Simulation summary

[ωB97X-D3(BJ)] transition state of the gas-phase reaction Ru(C2H5)Cp(CO)2 + SiH3OH → Ru(OSiH3)Cp(CO)2 + C2H6, singlet path, step 2 of 2; second reactant: a molecular model of a lone silanol, in its smallest model; surface modeled: silica: unsigned imaginary frequency ν_i = 52 cm-1, additional inter-reactant C–O bond distance = 1.41 Å, Mayer bond index of the additional C–O bond joining the two reactants = 0.71, sum of Hirshfeld charges on the atoms of the first reactant = 0.05 e